| Compound | Case | Theory | Remark | Result |
|---|---|---|---|---|
| Ge(001)-2x1:H | neutral As atom on Ge's site, 1.28 nm² cell | r2SCAN+rVV10 | this method missed its lab check | surface-layer segregation energy, referenced to the ninth layer, negative if favourable 0.07 eV; segregation energy from layer 9 to layer 2, negative if favorable -0.17 eV; ΔE_seg (L9 → L3, trough site between dimer rows), <0 favourable -0.01 eV; segregation energy from the ninth to the third atomic layer (under a dimer row), negative if favourable -0.16 eV; segregation energy to the 4th atomic layer from the 9th, between the dimer rows (negative = energetically favored) -0.02 eV; E_seg(9→4), site below a dimer row, negative = favourable -0.07 eV |
| low-density amorphous InGaZnO4 (4.75 g/cm³) | In atom (bonded to 5 O at 2.07 to 2.24 Å), defect-free, quenched sample 7 | HSE06 on r2SCAN geometries | such values missed their lab check, which had only other elements; a learned potential made the glass | ¹¹⁵In NQCC (C_Q) -108 MHz |
| the gas-phase abstraction PtCl2(CO)2 + H → PtCl(CO)2 + HCl | - | transition-state theory with Eckart tunneling on ωB97M-V//ωB97X-D3(BJ) | not checked against measurements; in ωB97M-V at 300 °C it's limited by collisions, so only an upper bound; overstated, as the saddle lies below the reactants; strong spin-orbit coupling is left out | log10(k∞/k_coll) at 100 °C 0.0; log10(k∞/k_coll) at 200 °C 0.0; log10(k∞/k_coll) at 300 °C 0.0; log10(k∞/k_coll) at 400 °C 0.0 |
| Si-for-Al substitution at the (11-20) 180° domain wall of wurtzite-structure AlN | the armchair inversion boundary, charge +1, one defect per 107 Å² of wall | r2SCAN on r2SCAN+rVV10 geometries | not checked against measurements; uncorrected for its images' field, which can attract the wall | binding energy of the defect to the domain wall, positive for attraction 0.037 eV; absolute domain-to-domain energy difference of the defect 0.000 eV |